- trigonal Hf6NbSn2 in P31m, neutral Hf vacancy defect (11-fold site), 27-atom cell: PBEsol density of states N(E) averaged over approximately EF ± 0.4 eV 0.863 states/eV per atom
- cubic Zr3Zn3N in Fd-3m, Hf incorporated on the Zr sublattice, 1 in 12: r2SCAN density of states N(E) averaged over approximately EF ± 0.4 eV 0.600 states/eV per atom
- monoclinic CoPd3Si4 in Pm, Ga incorporated on the Si sublattice (site 4 of 4), 1 in 16: r2SCAN+rVV10+SOC density of states N(E) averaged over approximately EF ± 0.4 eV 0.232 states/eV per atom
- rhombohedral Ca4MgIn3 in R-3m, Sn incorporated on the Mg sublattice, 1 in 4: r2SCAN density of states N(E) averaged over approximately EF ± 0.4 eV 0.450 states/eV per atom
- orthorhombic LaYRu2Zn in Imm2: optB88-vdW density of states N(E) averaged over approximately EF ± 0.4 eV 0.806 states/eV per atom
- tetragonal ScTiCu4InGa in P4/mmm: EV93 density of states N(E) averaged over approximately EF ± 0.4 eV 0.640 states/eV per atom
- trigonal PdPt2NiGe2 in P3m1, Cu incorporated on the Pt sublattice (next to 4 Ge, 3 Pd and 3 Pt), 1 in 12: r2SCAN density of states N(E) averaged over approximately EF ± 0.4 eV 0.334 states/eV per atom
- tetragonal CrRh2Sn in I4/mmm: rMS-RPBEl density of states N(E) averaged over approximately EF ± 0.4 eV 0.422 states/eV per atom, largest local spin magnetic moment μ_spin 2.936 μ_B
- tetragonal Pd9Al2Bi in P4/mmm, Cd incorporated on the Bi sublattice, 1 in 4: r2SCAN density of states N(E) averaged over approximately EF ± 0.4 eV 0.527 states/eV per atom
- tetragonal Sc2Rh5B2Ge in P4/mbm, Ta incorporated on the Sc sublattice, 1 in 8: LDA density of states N(E) averaged over approximately EF ± 0.4 eV 0.324 states/eV per atom
- WC-type MoP, Zn incorporated on the Mo sublattice, 1 in 27: PBEsol density of states N(E) averaged over approximately EF ± 0.4 eV 0.396 states/eV per atom
- triclinic AgIn6Au5Sn3 in P1, Ga incorporated on the In sublattice (site 1 of 6), 1 in 12: r2SCAN density of states N(E) averaged over approximately EF ± 0.4 eV 0.321 states/eV per atom